First-principles data

Crystal & Case & Method & Remark & Quadrupole coupling C_Q of ¹¹⁵In [MHz] \\
\hline
amorphous InGaZnO4 (cooled at 3 K/ps) & In atom (bonded to 5 O; 3.20 Å from the defect) at an O vacancy holding one H (charge -1; as H on metal; the missing O was bonded to 1 In and 2 Ga; nearest metals Ga at 1.6 Å, In at 1.6 Å, Ga at 2.2 Å, In at 3.1 Å and Ga at 3.6 Å) & LAK on r²SCAN geometries & such values missed their lab check, which had only other elements; a learned potential made the glass; metals trap two of the electrons, and in HSE06 such forms are almost never as stable as charge +1; the sign means little, as η is near 1 & 139 \\